Computed values

compound  space group  system  method  remark  result
Ru(0001) (clean surface)  -  reaction Ru(tmm)(CO)3 → C7H5O3Ru* + H* (by C-H scission; Ru(tmm)(CO)3 = tricarbonyl(trimethylenemethane)ruthenium) at a full inhibitor layer of butanethiol (bound by BuSH → C4H9S* + ½ H2; 5.7 per nm²), less one molecule per cell,, 1.57 nm² cell  r2SCAN+rVV10  not checked against measurements; an unconfirmed saddle  transition-state energy relative to the separated reactants 0.56 eV; surface reaction barrier starting from the adsorbed state 1.08 eV; transition-state destabilization by the inhibitor (positive if raised), inhibited minus uninhibited surface at their respective best sites 4.19 eV
electron-induced dipolar dissociation of gaseous InCl(PH₃) into Cl⁻ and In(PH₃)⁺  -  -  PBE0-D3(BJ)//ωB97X-D3(BJ)  not checked against measurements  thermodynamic energy threshold E_thr at 0 K 6.12 eV
isolated neutral O–Hf atom pair  -  lowest electronic state found, spin-unrestricted  scalar-relativistic Hartree-Fock  unlike r2SCAN's  N_α − N_β at R = 0.6 Å 2; N_α − N_β at R = 0.7 Å 2; N_α − N_β at R = 0.8 Å 2
the gas-phase dissociation Ta(O)Me2⁻ → TaMe2⁻ + O  -  -  ωB97M-V//ωB97X-D3(BJ)  not checked against measurements; a ground state's spin is unsure  dissociation energy (T = 0 K) 8.74 eV
amorphous phase of In-Ga-Zn-O with 5:1:3 cation stoichiometry  -  H atom (of a hydroxyl; nearest O at 1.002 and 1.67 Å; its O has Zn at 2.03 Å (which has 3 O), In at 2.18 Å (5 O), In at 2.36 Å (6 O)) at interstitial H (charge -1; as a hydroxyl; nearest metals Zn at 2.4 Å, In at 2.6 Å, Zn at 2.6 Å, In at 2.7 Å and Zn at 2.9 Å)  r2SCAN  such values missed their lab check, which had only other elements; a learned potential made the glass; it may ionize in a larger cell; metals trap two of the electrons, and in HSE06 such forms are almost never as stable as charge +1; includes a lasting rearrangement of the glass  C_Q(²H) 0.189 MHz; electric field gradient asymmetry parameter 0.06
the gas-phase oxidative addition Ru(PhEt) + SiH4 → RuH(PhEt)(SiH3)  -  PhEt: ethylbenzene  ωB97X-D3(BJ)  -  charge on the ruthenium centre in the product by Hirshfeld partitioning 0.25 e
Mo(110) (clean surface)  -  reaction Hhfac → C5HF6O2* + H* (by C-H scission; Hhfac = hexafluoroacetylacetone (enol)), 1.12 nm² cell, gas at 10 Pa  transition-state theory on r2SCAN+rVV10  this method missed its lab check on sticking probabilities; assumes that the H is carried off  log10 of the net turnover frequency in s⁻¹ at 150 °C, neglecting competing reactions 4.2; log10 of the net turnover frequency in s⁻¹ at 250 °C, neglecting competing reactions 4.2; log10 of the net turnover frequency in s⁻¹ at 350 °C, neglecting competing reactions 4.2; log10 of the net turnover frequency in s⁻¹ at 450 °C, neglecting competing reactions 4.1
melt-quenched amorphous InGaZnO₄ (quench rate 3 K/ps)  -  In atom (bonded to 4 O; to 5 O without the defect; 2.48 Å from the defect) at an O vacancy (charge +2; the missing O was bonded to 2 In, 1 Ga and 1 Zn; nearest metals In at 2.4 Å, In at 2.5 Å, Zn at 2.5 Å, Ga at 2.9 Å and Ga at 3.4 Å)  HSE06 on r2SCAN geometries  such values missed their lab check, which had only other elements; a learned potential made the glass  ¹¹⁵In NMR quadrupolar coupling parameter C_Q 336 MHz
product complex of the gas-phase ligand exchange Ti(N(CH3)2)4 + AlCl3 → Ti(N(CH3)2)3Cl + Al(N(CH3)2)Cl2  -  singlet  PBE0-D3(BJ)//ωB97X-D3(BJ)  not checked against measurements  H − H(separated reactants) at 298 K -190.4 kJ mol⁻¹
gas-phase dissociative electron attachment e⁻ + TiCl2(OEt) → TiCl(OEt)⁻ + Cl  -  -  PBE0-D3(BJ)//ωB97X-D3(BJ)  not checked against measurements  thermodynamic energy threshold E_thr at 0 K 4.00 eV
alpha-quartz SiO2  P3221  B on Si's site next to C on Si's site, charge 0, spin 1/2, about C1 symmetry, nucleus: Si with 4 O at 1.61 to 1.62 Å, 4.08 Å from the atom with the most spin  DD-PBE0 on HSE06 geometries  the isotropic part lacks core polarization  ²⁹Si a_iso -3.27 MHz; axial component b of the ²⁹Si hyperfine tensor (A∥ = a + 2b) -0.61 MHz
Cl at an interstitial site in amorphous In-Ga-Zn oxide (In:Ga:Zn = 4:2:3 at. ratio)  -  mean over sites, Fermi level at the conduction band minimum, against ½Cl2  HISS  a learned potential made the glass; not checked against measurements  ΔE_f (charge -1) -1.28 eV
fluorinated anatase TiO2(101), with 5.2 terminal F and 5.2 bridging F per nm²  -  surface O atom (bonded to 3 Ti; 2.5 Å below the surface's top heavy atom; one of 6 alike)  r2SCAN+rVV10  -  smallest bonded O–Ti distance 1.93 angstrom; longest O–Ti bond length 1.97 angstrom
pseudomorphic Ni on Au(111)  -  2 monolayers  r2SCAN+rVV10  -  Φ 4.12 eV; minimum interatomic distance between the first monolayer and substrate Au 2.64 angstrom; first-layer Bader charge per atom 0.25 e; layer-resolved Hirshfeld spin moment per atom of the top layer, absolute value 0.89 μ_B; top-layer d-band centroid relative to the Fermi energy -1.41 eV
SiO₂/Si₀.₇₅Ge₀.₂₅(001) strained to Si  -  Si dangling bond (backed by two Si and one Ge, a model of the Pb1 centre) near the interface, 1.0 Å into the Si0.75Ge0.25 from interface 1, total charge 0, reaction: Si-H + H2O → Si-OH + H2  RPBE + transition-state theory with a kT/h prefactor  one path at one site in one model; not checked against measurements  log10 of the ZPE-corrected forward rate constant in s⁻¹ at 125 °C -10.4; log10 of the ZPE-corrected forward rate constant in s⁻¹ at 400 °C -0.6
fluorite-type Ga₂Pt  Fm3̄m, No. 225  averaged over orientations, single crystal with fully diffuse surfaces  PBEsol + a Boltzmann size-effect model  not checked against measurements; its bulk resistivity comes from a calculation that missed its lab check  film resistivity ρ at t = 5 nm, T = 295 K 18.7 uOhm cm; film resistivity ρ at t = 10 nm, T = 295 K 14.8 uOhm cm; film resistivity ρ at t = 20 nm, T = 295 K 12.8 uOhm cm; film resistivity ρ at t = 50 nm, T = 295 K 11.6 uOhm cm